Simulation summary

Compound; Space group; System; Functional; Remark; Result
B2NP; Pmn21, #31; -1.5% [010] uniaxial strain; r²SCAN; -; "a 2.889 Å; b 4.988 Å; cell parameter along the c axis 4.750 Å; volumetric mass density 3.231 g/cm³; ⟨dNN⟩ 1.673 Å; distance from nitrogen to the closest atom in its first coordination shell 1.569 Å"
Sc5AlN6; P2/m; -; rMS-RPBEl; doubtful: it includes the strain energy of another functional's geometry; formation energy -1.64 eV per atom
MoRuIrO6; P3m1, #156; under biaxial strain of +0.5% in the (0001) plane; revTPSS; -; "electronic DOS in a window of about ±0.2 eV centered on the Fermi energy 0.256 states/eV per atom; spin polarization ratio near the Fermi energy -1.14 %; largest atomic spin magnetic moment 1.648 μB"
LaSeF; P-6m2, #187; -; GGA-PBEsol; -; largest normal-mode wavenumber at the simulation cell's Brillouin-zone center 338.7 cm^-1